{"compound": "Ti₂Au₂C(101̄1)", "space_group": "R3̄m, No. 166", "system": "film 7.9 angstroms in thickness", "method": "r²SCAN", "remark": "doubtful", "D(E) averaged from about 0.2 eV below to about 0.2 eV above E_F [states/eV per atom]": 0.635}
{"compound": "Hf2Ta2Se7Te", "space_group": "Pm", "system": "Cl substituting for Se (site 5 of 7), 1 in 14", "method": "rev-vdW-DF2", "D(E) averaged from about 0.4 eV below to about 0.4 eV above E_F [states/eV per atom]": 0.427}
{"compound": "InSbS2", "space_group": "Cm", "method": "rVV10", "bulk modulus K [GPa]": 35}
{"compound": "Ti₂ZnN MAX phase", "system": "magnesium incorporated on the titanium sublattice (Mg_Ti), on 1 of 16 sublattice sites", "method": "SOGGA11", "D(E) averaged from about 0.4 eV below to about 0.4 eV above E_F [states/eV per atom]": 0.558}
{"compound": "scandium monoselenide (ScSe)", "space_group": "P6̄m2, No. 187", "system": "(112̄0) facet, film 9.0 angstroms in thickness", "method": "r²SCAN", "D(E) averaged from about 0.2 eV below to about 0.2 eV above E_F [states/eV per atom]": 0.419}
{"compound": "L12 AuCu₃", "space_group": "Pm3̄m, No. 221", "system": "platinum incorporated on the gold sublattice (Pt_Au), on 1 of 8 sublattice sites", "method": "N12", "D(E) averaged from about 0.4 eV below to about 0.4 eV above E_F [states/eV per atom]": 0.261}
{"compound": "Hf₃CrAl₂C₂", "space_group": "P3m1, No. 156", "method": "r2SCAN+rVV10", "D(E) averaged from about 0.4 eV below to about 0.4 eV above E_F [states/eV per atom]": 0.345, "electron spin polarization in an energy window around E_F [%]": 13.44, "maximum atom-resolved spin moment [μ_B]": 2.094}
{"compound": "Ca₂AgGa₆Sn", "space_group": "C222, No. 21", "system": "titanium incorporated on the calcium sublattice (Ti_Ca), on 1 of 6 sublattice sites", "method": "SOGGA11", "remark": "doubtful: it includes the strain energy of another functional's geometry", "ΔE_sub [eV]": 2.6}
{"compound": "MgCu₂SnTe₄", "space_group": "P4̄2m, No. 111", "system": "cadmium incorporated on the copper sublattice (Cd_Cu), with 25% cadmium", "method": "rVV10", "D(E) averaged from about 0.4 eV below to about 0.4 eV above E_F [states/eV per atom]": 0.232}
{"compound": "InGaAl₂P₄", "space_group": "I4̄, No. 82", "system": "neutral phosphorus vacancy defect (Vac_P), 32-atom host supercell, chemical potentials taken from the elemental phases", "method": "TM", "remark": "doubtful: it includes the strain energy of another functional's geometry", "formation enthalpy [eV]": 3.4}
{"compound": "AgHg2InSe2S2", "space_group": "Fmm2", "method": "r²SCAN", "average bond length from Se to its 4 closest atoms [Å]": 2.652}
{"compound": "Fe₁₂Al₃Ga", "space_group": "Imm2, No. 44", "method": "GGA-PBEsol", "D(E) averaged from about 0.4 eV below to about 0.4 eV above E_F [states/eV per atom]": 0.878, "electron spin polarization in an energy window around E_F [%]": -10.62, "maximum atom-resolved spin moment [μ_B]": 2.150, "ΔH_mix relative to Fe₃Ga (P63/mmc) and Fe₃Al (P63/mmc) [meV/atom]": 1.044}
{"compound": "Mo2RuNi", "space_group": "I4/mmm", "system": "(100) surface, 7.6 Å film", "method": "GGA-PBEsol", "D(E) averaged from about 0.2 eV below to about 0.2 eV above E_F [states/eV per atom]": 0.902}
{"compound": "TaMo₄Se₁₀", "space_group": "P1, No. 1", "system": "nanosheet, 2-layer", "method": "rev-vdW-DF2", "vacuum work function [eV]": 5.6}
{"compound": "SrCdAsI", "space_group": "R3̄m, No. 166", "system": "nanosheet, layer count 1", "method": "r2SCAN+D3(BJ)", "hole effective mass m_h* harmonically averaged over directions [m_0]": 0.250}
{"compound": "YClBr₂", "space_group": "C2/m, No. 12", "system": "nanosheet, layer count 1", "method": "HISS", "calculated E_gap [eV]": 6.0}